Cs2CrClBr5 (space group I4mm), -1.2% biaxial strain in the (001) plane by r²SCAN -> strain perpendicular to the (001) plane 1.211 %
C₂₀H₁₂As₄S₄ (space group C2/c, monoclinic) by HSE06+D3(BJ) -> computed electronic band gap 1.5 eV
La₂NiP (space group Pnma, orthorhombic) by HSE -> ΔH_f -1.0 eV/atom
MgGa2SSe3 (space group P1) by GGA-PBEsol -> electron band mass 0.19 mₑ
Cu₄In₃Sn₃Sb₂ (space group R3m, rhombohedral), with the lattice vectors of Au₄In₃Sn₃Sb₂ by r²SCAN -> computed electronic band gap 0.0 eV
Ag₂Cu₅ (space group I4/mmm, tetragonal), I4/mmm starting geometry by EAM (force field) (remark: without LO-TO splitting) -> highest Γ-point phonon frequency 248 cm-1
carbon diselenide (space group P3̄m1, trigonal) by WC -> computed electronic band gap 0.0 eV
P4SO6 (space group P21/c), at 1 GPa by r2SCAN+D3(BJ) -> minimum optical phonon frequency ω_min at the Γ point (imaginary modes negative) 51.16 cm-1
Ru₆PtNi₂ (space group P3̄m1, trigonal), at a pressure of 1.5 GPa by HSE -> DOS near E_F (about ±0.2 eV) 0.851 states/eV per atom
Nb₅CN₄ (space group R3̄m, rhombohedral), at a pressure of 6 GPa by r²SCAN -> relative volume variation -1.836 %
TiTa₆Nb₂ (space group P3̄m1, trigonal) by PET-OMat-S (machine-learned potential) -> Voigt–Reuss–Hill shear modulus 28.29 GPa, Young's modulus E in the Hill approximation 80.39 GPa, elastic constant C11 204.9 GPa, elastic constant C12 153.8 GPa, elastic constant C13 149.5 GPa, elastic constant C33 208.3 GPa
W₆CoPtNi₄ (space group Amm2, orthorhombic), biaxially strained by -4.5% in the (100) plane, cell otherwise fixed by OFR2 -> DOS near E_F (about ±0.4 eV) 0.733 states/eV per atom, energy relative to the unstrained structure 138.6 meV per atom, average in-plane stress (tensile positive) -40.81 GPa
Mg₈TiSi₃S₁₆ (space group Pm, monoclinic) by r2SCAN+rVV10 (remark: doubtful: it includes the strain energy of another functional's geometry) -> ΔH_f -1.4 eV/atom
Cu₂Sn₂PBi₃ (space group C2, monoclinic) by PET-MAD-S 1.6 (machine-learned potential) -> ΔH_f 0.1 eV/atom
C₃H₂₀Cl₂N₂O₅Pt (space group P1̄, triclinic), at a pressure of 2 GPa by MACE-MPA-0+D3(BJ) (machine-learned potential) (remark: without LO-TO splitting) -> highest Γ-point phonon frequency 3684 cm-1
α-WB (space group I41/amd), +1% biaxial strain in the (110) plane, other dimensions held by GGA-PBEsol -> DOS near E_F (about ±0.2 eV) 0.307 states/eV per atom, energy relative to the unstrained structure 5.378 meV per atom, average in-plane stress (tensile positive) 8.363 GPa